| crystal | system | functional | remark | shortest adsorbate–surface O–W distance (O of the adsorbate, W of the surface) [Å] | Bader charge of the adsorbate [e] |
|---|---|---|---|---|---|
| clean (110) facet of W | H2O adsorbed on a full inhibitor layer of butanethiol (bound by BuSH → C4H9* + S* + ½ H2; 2.7 per nm²), 1.48 nm² periodic slab model | r2SCAN+rVV10 | includes a rearrangement of the surface | 2.34 | -0.02 |